We ran DFT (PBEsol) on pyrochlore Lu₂Zr₂O₇ and found that its bulk modulus B is 179 GPa.